Relaxed structures from a DFT study of As on Ga's site at the Ga core of the Lomer edge dislocation in GaAs (F-43m)

They can include metastable forms and reference structures, such as a clean host or a free molecule. Learned potentials proposed many of the starting structures, and made any amorphous part.

The defect in the dipole's cell (As281Ga279, charge +2), relaxed in r2SCAN:
560
Lattice="19.9079 -20.1493 -2.0116 19.9108 20.1493 1.9971 0 0 16.0337" pbc="T T T"
Ga 19.947 -18.003 -0.006
As 22.04 -16.561 -0.008
As 18.072 -16.511 -0.007
Ga 20.443 -12.25 -0.006
Ga 24.436 -12.282 -0.009
Ga 16.548 -12.146 -0.005
Ga 12.632 -11.983 -0.004
As 26.513 -10.882 -0.01
As 18.532 -10.755 -0.004
As 22.456 -10.814 -0.009
As 10.615 -10.678 -0.001
As 14.64 -10.682 -0.003
Ga 8.628 -6.678 -0.006
Ga 12.608 -6.688 -0.005
Ga 16.499 -6.557 -0.013
Ga 20.381 -6.484 -0.006
Ga 24.386 -6.471 -0.009
Ga 28.473 -6.376 -0.01
Ga 32.583 -6.376 -0.011
As 10.625 -5.371 0.009
As 6.726 -5.223 -0.001
As 14.492 -5.209 -0.012
As 18.364 -5.044 -0.001
As 22.325 -5.03 -0.007
As 26.361 -4.975 -0.01
As 34.694 -4.975 -0.012
As 30.528 -4.854 -0.011
Ga 9.373 -1.203 0.027
Ga 11.801 -1.155 0.032
Ga 5.531 -0.82 0.005
Ga 15.697 -0.817 0.008
Ga 1.53 -0.743 0.001
Ga 19.706 -0.745 -0.005
Ga 23.736 -0.699 -0.008
Ga 37.319 -0.699 -0.013
Ga 27.824 -0.621 -0.01
Ga 33.231 -0.62 -0.012
As 19.55 -19.403 1.997
Ga 18.291 -15.096 1.997
Ga 22.256 -15.138 1.997
As 20.327 -13.67 1.998
As 24.346 -13.735 1.995
As 16.476 -13.519 2
Ga 18.53 -9.356 1.996
Ga 22.461 -9.37 1.996
Ga 26.505 -9.391 1.994
Ga 30.527 -9.397 1.993
Ga 10.615 -9.333 2
Ga 14.631 -9.336 2
As 8.608 -8.012 2.001
As 12.627 -8.017 2.002
As 16.573 -7.923 1.995
As 20.475 -7.903 1.998
As 24.467 -7.93 1.995
As 28.514 -7.874 1.994
Ga 10.615 -4.022 2.005
Ga 6.831 -3.858 2.002
Ga 14.395 -3.851 1.999
Ga 18.176 -3.626 1.999
Ga 22.142 -3.599 1.996
Ga 26.228 -3.52 1.994
Ga 34.828 -3.52 1.992
Ga 30.528 -3.36 1.993
As 8.787 -2.513 2.005
As 12.439 -2.507 1.985
As 5.109 -2.213 2.005
As 16.121 -2.212 2.004
As 20.058 -2.148 1.998
As 24.064 -2.117 1.996
As 36.989 -2.117 1.991
As 28.227 -2.023 1.994
As 32.827 -2.023 1.992
Ga 8.18 1.926 2.011
Ga 13.037 1.934 2.014
Ga 4.048 2.103 2.006
Ga 17.181 2.104 2.001
Ga 21.195 2.147 1.997
Ga 25.131 2.205 1.996
Ga 35.922 2.205 1.991
Ga 28.793 2.682 1.994
Ga 32.259 2.681 1.993
As 10.613 3.117 2.004
As 6.238 3.474 2.003
As 14.989 3.469 2.001
As 19.099 3.586 1.997
As 23.07 3.638 1.997
As 26.771 3.933 1.995
As 34.282 3.933 1.993
As 30.526 4.279 1.994
Ga 8.602 7.728 2.003
Ga 12.633 7.728 2.002
Ga 16.702 7.859 1.994
Ga 20.7 7.897 1.996
Ga 24.594 8.005 1.996
Ga 28.509 8.167 1.995
As 10.618 9.247 2
As 14.63 9.266 1.999
As 18.683 9.328 1.996
As 22.608 9.394 1.996
As 26.503 9.469 1.997
Ga 24.637 13.583 1.994
Ga 16.762 13.679 1.999
Ga 20.766 13.667 1.998
As 18.821 15.12 1.998
As 22.782 15.108 1.998
Ga 19.947 -18.003 4.001
As 22.041 -16.562 4
As 18.072 -16.511 4.001
Ga 24.435 -12.282 3.999
Ga 20.438 -12.245 4.001
Ga 16.547 -12.143 4.003
Ga 12.631 -11.979 4.004
As 26.512 -10.882 3.999
As 22.455 -10.814 4
As 10.616 -10.671 4.005
As 14.64 -10.679 4.003
As 18.528 -10.747 4.002
Ga 8.63 -6.671 4.005
Ga 12.601 -6.673 4.003
Ga 16.5 -6.559 4.003
Ga 20.377 -6.478 4
Ga 24.385 -6.47 3.999
Ga 28.472 -6.376 3.998
Ga 32.582 -6.376 3.996
As 10.617 -5.358 4.004
As 6.725 -5.221 4.005
As 14.501 -5.216 4.003
As 18.36 -5.039 4.001
As 22.324 -5.029 4
As 26.36 -4.975 3.998
As 34.693 -4.975 3.996
As 30.527 -4.854 3.997
Ga 9.393 -1.227 4.005
Ga 11.827 -1.22 4.005
Ga 5.54 -0.817 4.007
Ga 15.686 -0.811 4.002
Ga 1.531 -0.743 4.008
Ga 19.702 -0.742 4.001
Ga 23.735 -0.699 4
Ga 37.319 -0.699 3.995
Ga 27.823 -0.621 3.998
Ga 33.23 -0.621 3.996
As 7.744 0.533 4.006
As 13.483 0.534 4.003
As 3.67 0.699 4.008
As 17.561 0.699 4.001
As 21.591 0.747 4
As 25.626 0.818 4
As 35.427 0.818 3.995
As 29.283 1.345 3.998
As 31.769 1.345 3.997
Ga 10.615 4.651 4.005
Ga 6.402 4.919 4.006
Ga 14.828 4.919 4.003
Ga 18.885 5.009 4.002
Ga 22.852 5.053 4.001
Ga 26.68 5.305 3.999
Ga 34.373 5.304 3.997
Ga 30.526 5.577 3.998
As 8.581 6.22 4.005
As 12.651 6.219 4.004
As 16.794 6.41 4.003
As 20.814 6.476 4.002
As 24.666 6.631 4
As 28.516 6.837 4
As 32.536 6.837 3.998
Ga 14.641 10.757 4.003
Ga 18.68 10.773 4.002
Ga 22.608 10.788 3.999
Ga 26.514 10.817 3.999
As 16.677 12.218 4.003
As 20.665 12.243 4.001
As 24.563 12.217 3.999
As 12.632 12.275 4.004
Ga 22.969 16.52 4.002
Ga 19.005 16.551 4.002
As 21.087 18.001 4.001
As 19.55 -19.402 6.005
Ga 18.292 -15.097 6.005
Ga 22.257 -15.138 6.003
As 20.328 -13.671 6.003
As 24.348 -13.737 6.004
As 16.477 -13.52 6.006
Ga 18.53 -9.355 6.008
Ga 22.461 -9.369 6.003
Ga 26.505 -9.391 6.002
Ga 30.527 -9.395 6.001
Ga 10.615 -9.332 6.009
Ga 14.632 -9.336 6.006
As 8.608 -8.012 6.009
As 12.627 -8.017 6.005
As 16.573 -7.923 6.01
As 20.475 -7.902 6.003
As 24.467 -7.93 6.003
As 28.513 -7.873 6.002
Ga 10.616 -4.023 6.004
Ga 6.831 -3.859 6.007
Ga 14.396 -3.853 6.007
Ga 18.176 -3.627 6.003
Ga 22.142 -3.599 6.004
Ga 26.228 -3.52 6.002
Ga 34.828 -3.52 6
Ga 30.528 -3.36 6.001
As 8.788 -2.514 6.004
As 12.441 -2.508 6.024
As 5.109 -2.213 6.008
As 16.121 -2.212 6
As 20.058 -2.148 6.004
As 24.064 -2.117 6.004
As 36.989 -2.118 5.999
As 28.227 -2.023 6.002
As 32.827 -2.023 6.001
Ga 8.18 1.924 6
Ga 13.037 1.934 5.991
Ga 4.049 2.103 6.009
Ga 17.181 2.104 6.002
Ga 21.195 2.147 6.004
Ga 25.131 2.205 6.004
Ga 35.922 2.205 5.999
Ga 28.793 2.681 6.002
Ga 32.259 2.681 6.001
As 10.613 3.116 6.005
As 6.238 3.473 6.009
As 14.989 3.468 6.006
As 19.099 3.585 6.006
As 23.07 3.638 6.005
As 26.77 3.932 6.003
As 34.282 3.932 6.001
As 30.526 4.278 6.002
Ga 8.602 7.728 6.008
Ga 12.633 7.728 6.007
Ga 16.703 7.859 6.011
Ga 20.701 7.899 6.006
Ga 24.597 8.009 6.004
Ga 28.511 8.171 6.003
As 10.618 9.247 6.009
As 14.63 9.266 6.009
As 18.683 9.329 6.01
As 22.61 9.396 6.004
As 26.505 9.474 6.003
Ga 24.638 13.586 6.003
Ga 16.761 13.679 6.007
Ga 20.765 13.668 6.005
As 18.82 15.12 6.006
As 22.78 15.108 6.004
Ga 19.949 -18.003 8.009
As 22.044 -16.562 8.008
As 18.073 -16.511 8.009
Ga 20.443 -12.25 8.008
Ga 24.436 -12.282 8.007
Ga 16.548 -12.146 8.01
Ga 12.632 -11.982 8.011
As 26.513 -10.882 8.007
As 18.533 -10.755 8.008
As 22.456 -10.814 8.007
As 10.615 -10.677 8.01
As 14.64 -10.682 8.009
Ga 8.627 -6.678 8.016
Ga 12.608 -6.688 8.012
Ga 16.499 -6.557 8.018
Ga 20.381 -6.484 8.007
Ga 24.386 -6.471 8.007
Ga 28.473 -6.376 8.006
Ga 32.583 -6.376 8.005
As 10.625 -5.372 7.999
As 6.726 -5.222 8.011
As 14.493 -5.209 8.019
As 18.364 -5.044 8.003
As 22.324 -5.03 8.008
As 26.361 -4.975 8.006
As 34.694 -4.975 8.005
As 30.527 -4.853 8.006
Ga 9.373 -1.204 7.981
Ga 11.801 -1.155 7.976
Ga 5.531 -0.821 8.008
Ga 15.697 -0.819 7.996
Ga 1.53 -0.743 8.015
Ga 19.705 -0.744 8.007
Ga 23.735 -0.7 8.008
Ga 37.319 -0.699 8.003
Ga 27.824 -0.621 8.007
Ga 33.231 -0.621 8.005
As 7.727 0.545 8.009
As 13.496 0.547 8
As 3.667 0.701 8.015
As 17.563 0.699 8.008
As 21.591 0.747 8.009
As 25.626 0.818 8.009
As 35.428 0.818 8.003
As 29.283 1.345 8.006
As 31.769 1.345 8.005
Ga 10.617 4.658 7.997
Ga 6.405 4.917 8.012
Ga 14.815 4.9 8.016
Ga 18.882 5.008 8.01
Ga 22.85 5.053 8.008
Ga 26.679 5.305 8.006
Ga 34.373 5.304 8.004
Ga 30.526 5.577 8.005
As 8.581 6.221 8.012
As 12.65 6.22 8.013
As 16.784 6.399 8.018
As 20.811 6.475 8.01
As 24.665 6.631 8.007
As 28.516 6.836 8.005
As 32.536 6.837 8.004
Ga 14.64 10.758 8.012
Ga 18.683 10.778 8.011
Ga 22.609 10.788 8.009
Ga 26.514 10.817 8.008
As 16.677 12.219 8.012
As 20.667 12.246 8.01
As 24.564 12.218 8.007
As 12.631 12.276 8.012
Ga 22.969 16.52 8.008
Ga 19.005 16.551 8.01
As 21.087 18.001 8.009
As 19.557 -19.402 10.014
Ga 18.293 -15.097 10.013
Ga 22.258 -15.138 10.013
As 20.329 -13.671 10.013
As 24.348 -13.736 10.012
As 16.477 -13.52 10.015
Ga 18.54 -9.367 10.012
Ga 22.464 -9.371 10.012
Ga 26.506 -9.392 10.011
Ga 30.527 -9.395 10.01
Ga 10.614 -9.345 10.015
Ga 14.635 -9.346 10.015
As 8.605 -8.025 10.014
As 12.627 -8.032 10.011
As 16.582 -7.94 10.01
As 20.478 -7.905 10.012
As 24.469 -7.93 10.011
As 28.514 -7.873 10.01
Ga 10.604 -4.084 10.019
Ga 6.816 -3.877 10.022
Ga 18.196 -3.646 10.009
Ga 22.147 -3.602 10.012
Ga 26.229 -3.521 10.011
Ga 34.829 -3.52 10.009
Ga 30.529 -3.361 10.01
As 8.806 -2.542 9.967
As 12.438 -2.541 9.986
As 5.117 -2.21 10.018
As 16.142 -2.22 9.998
As 20.062 -2.149 10.012
As 24.066 -2.118 10.012
As 36.992 -2.117 10.008
As 28.228 -2.023 10.011
As 32.829 -2.023 10.009
Ga 8.194 1.933 9.995
Ga 12.989 1.926 9.981
Ga 4.053 2.104 10.017
Ga 17.178 2.099 10.009
Ga 21.193 2.146 10.012
Ga 25.13 2.205 10.012
Ga 35.923 2.205 10.007
Ga 28.793 2.682 10.01
Ga 32.259 2.681 10.009
As 10.605 3.128 10.011
As 14.971 3.443 10.036
As 6.244 3.473 10.02
As 19.094 3.584 10.015
As 23.068 3.638 10.013
As 26.77 3.933 10.011
As 34.282 3.933 10.009
As 30.526 4.278 10.009
Ga 8.603 7.728 10.016
Ga 12.631 7.73 10.015
Ga 16.704 7.864 10.015
Ga 20.7 7.898 10.013
Ga 24.594 8.005 10.011
Ga 28.509 8.167 10.01
As 10.617 9.249 10.017
As 14.629 9.267 10.016
As 18.684 9.331 10.015
As 22.608 9.394 10.012
As 26.503 9.469 10.009
Ga 24.637 13.583 10.013
Ga 16.762 13.679 10.016
Ga 20.766 13.668 10.014
As 18.821 15.121 10.014
As 22.782 15.109 10.012
Ga 14.448 -3.882 10.05
Ga 19.949 -18.003 12.019
As 22.044 -16.562 12.016
As 18.073 -16.511 12.018
Ga 20.443 -12.25 12.018
Ga 24.436 -12.282 12.016
Ga 16.55 -12.148 12.019
Ga 12.632 -11.985 12.02
As 26.513 -10.882 12.015
As 18.533 -10.755 12.019
As 22.457 -10.814 12.016
As 10.615 -10.679 12.021
As 14.641 -10.685 12.02
Ga 8.617 -6.7 12.022
Ga 12.604 -6.711 12.02
Ga 16.53 -6.587 12.019
Ga 20.387 -6.487 12.017
Ga 24.389 -6.472 12.016
Ga 28.474 -6.376 12.015
Ga 32.583 -6.376 12.014
As 10.617 -5.396 12.021
As 14.514 -5.262 12.021
As 6.725 -5.233 12.022
As 18.371 -5.047 12.018
As 22.328 -5.031 12.017
As 26.362 -4.975 12.015
As 34.694 -4.975 12.013
As 30.528 -4.854 12.014
Ga 9.192 -1.358 12.021
As 11.854 -1.311 12.021
Ga 15.756 -0.876 12.019
Ga 5.536 -0.826 12.024
Ga 19.708 -0.752 12.018
Ga 1.537 -0.745 12.025
Ga 23.735 -0.701 12.017
Ga 37.322 -0.699 12.012
Ga 27.824 -0.621 12.015
Ga 33.232 -0.62 12.013
As 13.49 0.501 12.02
As 7.774 0.568 12.023
As 3.68 0.705 12.025
As 17.56 0.706 12.018
As 21.588 0.748 12.017
As 25.625 0.818 12.017
As 35.43 0.818 12.011
As 29.283 1.345 12.015
As 31.77 1.345 12.014
Ga 10.617 4.659 12.021
Ga 6.406 4.92 12.023
Ga 14.821 4.918 12.02
Ga 18.882 5.009 12.018
Ga 22.85 5.053 12.017
Ga 26.679 5.304 12.015
Ga 34.373 5.304 12.013
Ga 30.526 5.576 12.014
As 8.582 6.221 12.022
As 12.649 6.222 12.021
As 16.79 6.407 12.019
As 20.811 6.475 12.018
As 24.664 6.63 12.015
As 28.516 6.835 12.014
As 32.536 6.836 12.012
Ga 14.64 10.758 12.02
Ga 18.681 10.777 12.019
Ga 22.606 10.785 12.016
Ga 26.508 10.808 12.015
As 16.677 12.219 12.02
As 20.666 12.245 12.018
As 24.562 12.214 12.015
As 12.631 12.276 12.021
Ga 22.971 16.516 12.017
Ga 19.007 16.55 12.019
As 21.092 18.002 12.017
As 19.55 -19.402 14.022
Ga 18.292 -15.097 14.023
Ga 22.258 -15.139 14.022
As 20.328 -13.672 14.022
As 24.348 -13.737 14.02
As 16.477 -13.52 14.024
Ga 18.539 -9.366 14.025
Ga 22.463 -9.371 14.021
Ga 26.506 -9.392 14.02
Ga 30.527 -9.396 14.019
Ga 10.613 -9.345 14.027
Ga 14.635 -9.345 14.024
As 8.606 -8.025 14.03
As 12.627 -8.032 14.029
As 16.582 -7.939 14.028
As 20.477 -7.905 14.023
As 24.469 -7.93 14.02
As 28.514 -7.873 14.019
Ga 10.603 -4.084 14.023
Ga 6.815 -3.877 14.022
Ga 14.448 -3.881 13.991
Ga 18.196 -3.645 14.027
Ga 22.147 -3.602 14.021
Ga 26.23 -3.521 14.02
Ga 34.829 -3.52 14.018
Ga 30.529 -3.361 14.019
As 5.116 -2.21 14.03
As 16.142 -2.219 14.04
As 20.062 -2.149 14.024
As 24.066 -2.117 14.021
As 36.992 -2.117 14.016
As 28.228 -2.023 14.02
As 32.829 -2.023 14.018
Ga 4.053 2.104 14.033
Ga 17.178 2.099 14.028
Ga 21.192 2.146 14.022
Ga 25.13 2.205 14.021
Ga 35.923 2.205 14.016
Ga 28.793 2.682 14.019
Ga 32.259 2.681 14.018
As 10.605 3.128 14.032
As 14.971 3.444 14.004
As 6.244 3.473 14.025
As 19.093 3.584 14.022
As 23.068 3.638 14.021
As 26.77 3.933 14.019
As 34.282 3.933 14.017
As 30.526 4.279 14.018
Ga 8.604 7.728 14.028
Ga 12.631 7.73 14.027
Ga 16.704 7.864 14.024
Ga 20.699 7.897 14.022
Ga 24.594 8.004 14.02
Ga 28.509 8.165 14.019
As 10.617 9.249 14.026
As 14.629 9.267 14.024
As 18.684 9.331 14.023
As 22.608 9.393 14.02
As 26.502 9.468 14.02
Ga 24.63 13.576 14.02
Ga 16.761 13.679 14.024
Ga 20.765 13.666 14.022
As 18.821 15.12 14.023
As 22.781 15.108 14.021
As 8.805 -2.542 14.076
As 12.436 -2.541 14.056
Ga 8.194 1.934 14.05
Ga 12.989 1.927 14.058
As 7.727 0.546 16.037
As 13.495 0.547 16.039
As 3.667 0.701 16.034
As 17.563 0.699 16.029
As 21.591 0.748 16.026
As 25.626 0.818 16.026
As 35.428 0.819 16.02
As 29.283 1.345 16.023
As 31.769 1.345 16.022
Ga 10.617 4.658 16.045
Ga 6.405 4.917 16.034
Ga 14.815 4.9 16.023
Ga 18.881 5.008 16.027
Ga 22.85 5.052 16.026
Ga 26.679 5.304 16.024
Ga 34.373 5.303 16.022
Ga 30.526 5.576 16.023
As 8.581 6.221 16.032
As 12.65 6.219 16.029
As 16.784 6.399 16.021
As 20.811 6.474 16.026
As 24.664 6.63 16.025
As 28.516 6.835 16.024
As 32.536 6.836 16.023
Ga 14.64 10.758 16.029
Ga 18.682 10.777 16.027
Ga 22.606 10.785 16.025
Ga 26.509 10.809 16.025
As 16.677 12.219 16.028
As 20.667 12.245 16.026
As 24.562 12.213 16.025
As 12.631 12.276 16.029
Ga 22.97 16.516 16.026
Ga 19.007 16.55 16.027
As 21.092 18.002 16.026
